When strontium magnesium tungstate (Sr2MgWO6) (I4/m, no. 87) (+1% uniaxial strain along [001]) is calculated with r2SCAN meta-GGA, the strain-induced change in total energy is 0.660 meV atom⁻¹ and the σ_uniaxial (tensile > 0) is 1.898 GPa.